OH-terminated α-cristobalite SiO$_2$(101), 4.9 single SiOH/nm², reaction O-Zr(NMe2)3* + H → O-Zr(NMe2)2(NMeCH2)* + H2 (hydrogen abstraction by a radical; following O-H* + Zr(NMe2)4 → O-Zr(NMe2)3* + HNMe2; the grafted Zr is bonded to one O and one OH of the surface), 1.63 nm² cell; r²SCAN+rVV10 (remark: not checked against measurements); adsorption energy before reaction (negative if bound) -0.10 eV; reaction energy ΔE, separated reactants → separated products -0.78 eV; energy of reaction from isolated reactants to adsorbed products, before any product desorbs -0.87 eV; E$_{des}$ of the gaseous product 0.10 eV
Si(100)-(2×1):H with one H on each dimer atom, etch step (*Ge)2(*SiH)SiH + H2O2(g) → (*Ge)2SiH(OH) + *SiH(OH) (H2O2 breaking the Si-Si dimer bond; Ge in place of two of the site's Si neighbours), 1.18 nm² cell; HSE06-D3(BJ)//r²SCAN+rVV10 (remark: not checked against measurements); adsorption energy before reaction (negative if bound) -0.21 eV; ΔE$_{rxn}$ (separated reactants → product, most favourable site found) -5.19 eV